Co3NiSi8 (C2/m), +1.5% biaxial strain in the (100) plane / RPBE / mean density of states in a window of roughly ±0.4 eV centred on E<sub>F</sub>: 0.275 states/eV per atom
hafnium zirconium niobium oxide Hf<sub>2</sub>ZrNbO<sub>8</sub> (#38) / PW91 (remark: doubtful) / mean density of states in a window of roughly ±0.4 eV centred on E<sub>F</sub>: 0.305 states/eV per atom
Ti<sub>3</sub>Ta<sub>3</sub>C<sub>4</sub>N<sub>2</sub> (#99), +1.2% shear, axes [110] and [001] / DFT (PBE) / mean density of states in a window of roughly ±0.4 eV centred on E<sub>F</sub>: 0.358 states/eV per atom / strain energy: 0.821 meV/atom / shear stress component: 2.034 GPa
Mo3ReS8 (P-6m2, no. 187) / r2SCAN+rVV10 / mean density of states in a window of roughly ±0.4 eV centred on E<sub>F</sub>: 0.241 states/eV per atom
zirconium tantalum carbide ZrTa<sub>5</sub>C<sub>6</sub> (#164), (0001) biaxial strain, ε = -3% / r2SCAN meta-GGA / mean density of states in a window of roughly ±0.4 eV centred on E<sub>F</sub>: 0.281 states/eV per atom / strain energy: 43.19 meV/atom / mean biaxial stress (tension positive): -20.76 GPa
Hf-Mn-Ga compound HfMn<sub>6</sub>Ga<sub>6</sub> (#191) / DFT (PBE) / mean density of states in a window of roughly ±0.4 eV centred on E<sub>F</sub>: 0.921 states/eV per atom / DOS spin polarization near E<sub>F</sub>: 40.04 % / largest local spin magnetic moment μ<sub>spin</sub>: 1.357 Bohr magnetons
bismuth sulfide Bi<sub>2</sub>S (#164) / PBE+D3(BJ) / mean density of states in a window of roughly ±0.4 eV centred on E<sub>F</sub>: 0.363 states/eV per atom
Si<sub>4</sub>GeC<sub>2</sub>Sn (#8) / DFT-LDA / mean density of states in a window of roughly ±0.4 eV centred on E<sub>F</sub>: 0.233 states/eV per atom
W<sub>6</sub>AlSiC<sub>4</sub> (#187) / DFT (PBE) / mean density of states in a window of roughly ±0.4 eV centred on E<sub>F</sub>: 0.604 states/eV per atom
Pd-Li-Bi compound Pd<sub>2</sub>LiBi (#123), 33% unlike-species pairs, P4/mmm ordering / DFT (PBEsol) / mean density of states in a window of roughly ±0.4 eV centred on E<sub>F</sub>: 0.442 states/eV per atom / energy relative to the Fm-3m ordering: 121.3 meV/atom
lead germanide Pb<sub>5</sub>Ge<sub>11</sub> (#156) / WC / mean density of states in a window of roughly ±0.4 eV centred on E<sub>F</sub>: 0.235 states/eV per atom
CrNbSe<sub>2</sub>O<sub>10</sub> (#75), using the CrNbS<sub>2</sub>O<sub>10</sub> cell parameters / DFT (PBE) / mean density of states in a window of roughly ±0.4 eV centred on E<sub>F</sub>: 0.202 states/eV per atom / DOS spin polarization near E<sub>F</sub>: 23.47 % / largest local spin magnetic moment μ<sub>spin</sub>: 1.961 Bohr magnetons